First-principles data

formula  symmetry  measured  theory  remark  E_form [eV/atom]
Hg3Mg6Se4S2Te3  Cm  -  PET-OMat-S (machine-learned potential)  -  -0.84
Nb8Al  Fmmm  -  DFT-HSE06  -  -0.07
GaAlPAs  P3m1  -  DFT-HSE06  -  -0.58
Mg2ZnCd3SeSTe4  Cm  -  DFT-PBEsol  -  -0.62
WSnO4  P213  WSnO4 (phase not stated): formation enthalpy = -1163 kJ/mol (298 K)  rSCAN  doubtful: it includes the strain energy of another functional's geometry  -2.00
Sn2PbCdS4  P4/mmm  -  DFT-PBEsol  -  -0.47
LaPS  Pnma  -  PET-OMAD-S+D3(BJ) (machine-learned potential)  -  -1.64
TaNb5C3Se6  Cm  -  r2SCAN-L  doubtful: it includes the strain energy of another functional's geometry  -0.88
NaGeF2Br  P21/m  -  DFT-PBEsol  doubtful: it relaxed to a cell whose proportions differ from the given one's by over 8%  -1.93
Hf4Ti4NiPd3  Pm  -  r2SCAN+rVV10  -  -0.38
YCuMo2O8  P-1  -  DFT-PBEsol  -  -2.18
Mg6Y3ScCo4  Cm  -  SevenNet-l3i5 (machine-learned potential)  -  -0.15
AgZn4  I4/m  -  DFT-HSE06  doubtful: it includes the strain energy of another functional's geometry  0.00
W6CoNi3Al6  P-6  -  SOGGA  doubtful: it includes the strain energy of another functional's geometry  0.06
Mg4Bi2N  I4/mmm  -  PET-OMat-S (machine-learned potential)  -  -0.37
Al3GaSe2S2Te2  P1  -  DFT-PBEsol  -  -0.70
Cu5PdIn2SnSb  Pm  -  DFT-r2SCAN  -  -0.03
SrPt2ZnGe  I-4m2  -  DFT-HSE06  doubtful: it includes the strain energy of another functional's geometry  -0.77
Rb2Au6SnSi  R3m  -  SevenNet-0 (machine-learned potential)  -  -0.32
MgZn7S4Se4  P3m1  -  DFT-r2SCAN  -  -0.99
PdPtSi2S6  Cm  -  DFT (LDA)  doubtful: it includes the strain energy of another functional's geometry  -0.63
Ca2Au2Mg3ZnGa2  C2  -  r2SCAN+SOC  -  -0.51
Ta5W3  R32  -  DFT-HSE06  doubtful: it includes the strain energy of another functional's geometry  0.06
Ti5Ru  P63/mmc  -  DFT-HSE06  doubtful: it includes the strain energy of another functional's geometry  -0.19